DFT results

Within r²SCAN, tetragonal Ti2VWC4 in I-4m2 is found to have a mean atomic volume of 9.8 Å³/atom.
orthorhombic K2AgAu in Pmma was studied in r²SCAN+rVV10, where its mean atomic volume equals 32.6 Å³/atom.
Within HSEsol, monoclinic KYSnS4 in P2_1 is found to have a mean atomic volume of 26.7 Å³/atom.
monoclinic Y2ThRu2 in C2/c was studied in r²SCAN, where its mean atomic volume equals 23.6 Å³/atom.
Within r²SCAN, tetragonal titanium orthosilicate (TiSiO4) in I4_1/amd (without spin polarization) is found to have a mean atomic volume of 9.7 Å³/atom.
orthorhombic ScInMoO6 in Pbcn was studied in r²SCANh, where its mean atomic volume equals 11.7 Å³/atom.
Within B3LYP, cubic In3TaSe4 in I-43m is found to have a mean atomic volume of 34.3 Å³/atom.
monoclinic BaHfSe3 in P2_1/c was studied in r²SCAN, where its mean atomic volume equals 29.1 Å³/atom.
Within r²SCAN, triclinic Na6AgF12 in P-1 is found to have a mean atomic volume of 13.5 Å³/atom.
monoclinic NaYVWO6 in P2_1 was studied in r²SCANh, where its mean atomic volume equals 11.4 Å³/atom.
Within r²SCAN+rVV10, monoclinic TaNbSiTe4 in P2_1/c is found to have a mean atomic volume of 25.8 Å³/atom.
monoclinic Hf2Zr2Ta2O13 in C2/m was studied in r²SCAN, where its mean atomic volume equals 14.1 Å³/atom.